DFT results

Task: estimate the r2SCAN meta-GGA result for the Cd_Al defect in a sheet of MgAl2Se4 (substituted fraction x = 1/8) (remark: doubtful).
Answer: WF 6.20 eV

Q: What does HSE06 hybrid DFT give for the Fe3CoPt4 (110) surface [P4/mmm] (film thickness 5.7 Å) (remark: doubtful: it includes the strain energy of another functional's geometry)?
A: The E_surf is 1.97 J/m^2.

Task: estimate the HSE06 hybrid DFT result for the AgInSTe (010) surface [Cc] (film thickness 8.6 Å).
Answer: average nearest-neighbour interatomic distance 2.530 Å, film thickness measured between the outermost atomic centers 7.255 Å and shortest interatomic distance 2.357 Å

Q: What does DFT (PBEsol) give for the Sb_Pd defect in K2PdS2 [Immm] (substituted fraction x = 1/7)?
A: The total magnetization of the cell is 1 μ_B and the maximum atom-resolved spin moment is 0.210 μ_B.

Q: What does DFT (PBEsol) give for the (101) surface of Mg5Ag4Cu [P4/mmm] (12.6 Å film)?
A: The E_surf is 1.20 J/m^2.

Q: What does rev-vdW-DF2 give for Mo4S6TeSe [P1]?
A: The electron band mass is 0.69 m_e.

Task: estimate the optB88-vdW result for Pb substituting for Sn in Pd2AuSnSb [P3m1] (1 in 6).
Answer: electronic DOS in a window of about ±0.4 eV centered on the Fermi energy 0.405 states/eV per atom

Task: estimate the r2SCAN meta-GGA result for the Nb_Ta defect (site 1 of 3) in TaMoC2 [P3] (substituted fraction x = 1/9).
Answer: electronic DOS in a window of about ±0.4 eV centered on the Fermi energy 0.297 states/eV per atom

Q: What does r2SCAN+D3(BJ) give for Au3InGaSb [P21/m]?
A: The electronic DOS in a window of about ±0.4 eV centered on the Fermi energy is 0.368 states/eV per atom.

Task: estimate the DFT (PBEsol) result for the Sc_Al defect (site 1 of 5) in Ga3Al5N7P [P3m1] (substituted fraction x = 1/15).
Answer: ΔE_sub -0.43 eV

Q: What does r2SCAN meta-GGA give for the TiTe (110) surface [Pnma] (film thickness 9.7 Å)?
A: The electronic DOS in a window of about ±0.2 eV centered on the Fermi energy is 0.835 states/eV per atom.

Q: What does r2SCAN meta-GGA give for Ga3AlP2Sb2 [Cmm2]?
A: The unit cell dimension a is 8.186 Å, the cell length b is 8.191 Å and the length of lattice vector c is 5.821 Å.

Task: estimate the r2SCAN meta-GGA result for the As_Se defect in Mg2Zn2SeTe3 [Pm] (substituted fraction x = 1/4).
Answer: ΔE_sub 2.09 eV

Task: estimate the HSEsol+SOC result for an isolated sheet of Hf3Zr2S2Se8 [Cm] (thickness 1 layer).
Answer: calculated minimum direct band gap 1.207 eV

Q: What does DFT (PBEsol) give for the Sc2Te3 (11-20) surface [R-3] (film thickness 14.1 Å)?
A: The valence band maximum below the vacuum level is 5.32 eV.

Q: What does r2SCAN meta-GGA give for the Ag2Al (001) surface [P4/nmm] (film thickness 12.0 Å)?
A: The electronic DOS in a window of about ±0.2 eV centered on the Fermi energy is 0.397 states/eV per atom.

Task: estimate the r2SCAN meta-GGA result for the Sc_Zn defect in Cu2ZnSnS4 [I-4] (substituted fraction x = 1/4).
Answer: ΔE_sub -1.51 eV

Task: estimate the DFT (PBEsol) result for a neutral C interstitial in RbC3O3 [C2/m] (28-atom cell).
Answer: R(589 nm) 25.47 %, refractive index at 589 nm 1.484, Im(ñ) at 589 nm 1.339, refractive index at 193 nm 1.686 and Im(ñ) at 193 nm 0.342

Q: What does r2SCAN meta-GGA give for the Nb_Zr defect (site 1 of 2) in ZrNiSi [Imm2] (substituted fraction x = 1/8)?
A: The ΔE_sub is 0.68 eV.

Q: What does WC give for Au7CdAg2 [C2/m]?
A: The electronic DOS in a window of about ±0.4 eV centered on the Fermi energy is 0.272 states/eV per atom.

Task: estimate the r2SCAN+D3(BJ) result for the Bi_Te defect (site 2 of 7) in CdHg6Te7 [Cm] (substituted fraction x = 1/21).
Answer: calculated energy of the lowest unoccupied state relative to the highest occupied state 0.000 eV

Q: What does r2SCAN meta-GGA give for the In5Cl3I2 (010) surface [C2/m] (film thickness 7.2 Å) (remark: doubtful: the cell's symmetry or starting geometry may have kept it from a lower structure)?
A: The calculated minimum direct band gap is 1.463 eV.

Q: What does DFT (PBEsol) give for a thin (100)-oriented layer of AgCu4Al2 (thickness ≈ 8 Å, indices referred to the ordered cell, Ni substituted for the outermost Ag)?
A: The WF is 4.33 eV.

Task: estimate the BEEF-vdW result for the Ge4C (110) surface [C2/m] (film thickness 14.4 Å).
Answer: conduction band minimum below the vacuum level 4.47 eV

Task: estimate the r2SCAN+SOC result for the Ag_Au defect in yuanjiangite (AuSn) (12.5% Ag doping).
Answer: electronic DOS in a window of about ±0.4 eV centered on the Fermi energy 0.356 states/eV per atom

Task: estimate the PBEsol+DMFT result for the (100) surface of BaPdCuSb2 [P4/nmm] (4.7 Å film).
Answer: largest persistent d-electron local moment in the paramagnet 0.021 μ_B, highest instantaneous on-site magnetic moment of the d electrons 0.687 μ_B and mass enhancement m*/m 1.009

Q: What does HSE06 hybrid DFT give for the La3Bi2S (11-20) surface [P-3m1] (film thickness 8.9 Å) (remark: doubtful)?
A: The WF is 3.22 eV.

Q: What does r2SCAN meta-GGA give for O substituting for N in Ca4Sn2N [I41/amd] (1 in 4)?
A: The ΔE_sub is -3.46 eV.

Q: What does HSE06 hybrid DFT give for the (11-20) surface of LaAuSi [P-6m2] (10.8 Å film)?
A: The electronic DOS in a window of about ±0.2 eV centered on the Fermi energy is 0.382 states/eV per atom.

Q: What does SevenNet-l3i5 (machine-learned potential) give for FeAsTe [P21/c]?
A: The cell volume per atom is 18.4 Å³ per atom.

Task: estimate the HSE06 hybrid DFT result for the N_C defect in Ge3SiC [C2/m] (substituted fraction x = 1/6).
Answer: electronic DOS in a window of about ±0.4 eV centered on the Fermi energy 0.106 states/eV per atom

Q: What does r2SCAN meta-GGA give for the Pb_Si defect in TaSi2 [P3212] (substituted fraction x = 1/18)?
A: The electronic DOS in a window of about ±0.4 eV centered on the Fermi energy is 0.284 states/eV per atom.